First-principles data

HSE06+D3(BJ) run on 1T-vanadium disulfide (P-3m1), aluminum on the vanadium site (Al_V), 1 of 9 replaced finished: density of states within about 0.4 eV of the Fermi energy = 0.201 states/eV per atom, degree of spin polarisation around EF = 79.19 %, net magnetic moment of the simulation cell (spin only) = 7.05 μ_B, maximum spin magnetic moment on a single atom = 1.340 μ_B
PBEsol run on LaY5As3P3 (Cm) finished: density of states within about 0.4 eV of the Fermi energy = 0.142 states/eV per atom, mixing enthalpy with respect to C2/m LaY5As6 and C2/m LaY5P6 = 4.720 meV/atom
r2SCAN run on LaTi2FeO6 (R3), neutral iron antisite on the lanthanum site (Fe_La), periodic cell with 40 atoms finished: density of states within about 0.4 eV of the Fermi energy = 0.353 states/eV per atom, degree of spin polarisation around EF = -84.48 %, net magnetic moment of the simulation cell (spin only) = 17 μ_B, maximum spin magnetic moment on a single atom = 3.668 μ_B
r2SCAN run on Ba4Ni (Fdd2), neutral barium self-interstitial (Ba_i), periodic cell with 30 atoms finished: density of states within about 0.4 eV of the Fermi energy = 1.031 states/eV per atom
PBEsol run on LaPtGe3 (P2/m), aluminum on the germanium site (Al_Ge) (site 2 of 3), with 8.33% aluminum finished: density of states within about 0.4 eV of the Fermi energy = 0.361 states/eV per atom
OFR2 run on Y2RhSi3 (P63/mmc), calcium on the yttrium site (Ca_Y) (next to 12 Si), 1 of 8 replaced finished: density of states within about 0.4 eV of the Fermi energy = 0.329 states/eV per atom
HSE06 run on BaPt2Al2 (I4/mmm), palladium on the platinum site (Pd_Pt), with 25% palladium finished: density of states within about 0.4 eV of the Fermi energy = 0.409 states/eV per atom
OFR2 run on BaIrNiAs2 (I-4m2), neutral barium vacancy (V_Ba), periodic cell with 25 atoms finished: density of states within about 0.4 eV of the Fermi energy = 0.773 states/eV per atom
HSEsol run on SrNi4In2 (I4/mcm), aluminum on the indium site (Al_In), 1 of 8 replaced finished: density of states within about 0.4 eV of the Fermi energy = 0.488 states/eV per atom
PBEsol run on HfTiSi4 (Pmma), neutral silicon antisite on the titanium site (Si_Ti), periodic cell with 48 atoms finished: density of states within about 0.4 eV of the Fermi energy = 0.271 states/eV per atom
vdW-DF2 run on Co2HfSi2 (I4/mmm), zinc on the cobalt site (Zn_Co), 1 of 10 replaced finished: density of states within about 0.4 eV of the Fermi energy = 0.637 states/eV per atom
PBEsol run on Pd2AgCu5 (I4/mmm), Au substituting for Cu (next to 2 Ag, 6 Cu and 4 Pd), 1 in 20 finished: density of states within about 0.4 eV of the Fermi energy = 0.357 states/eV per atom
optB86b-vdW run on PdTa2Te6 (C2/m), neutral tantalum vacancy (V_Ta), periodic cell with 27 atoms finished: density of states within about 0.4 eV of the Fermi energy = 0.449 states/eV per atom
PBEsol run on Au2Ag3 (C2/m), neutral silver vacancy (V_Ag) (site 2 of 2), periodic cell with 30 atoms finished: density of states within about 0.4 eV of the Fermi energy = 0.256 states/eV per atom
LDA run on MgAgCu (P4/nmm), Zn substituting for Cu, 1 in 8 finished: density of states within about 0.4 eV of the Fermi energy = 0.281 states/eV per atom
LDA run on PdGeTe (P213) finished: density of states within about 0.4 eV of the Fermi energy = 0.342 states/eV per atom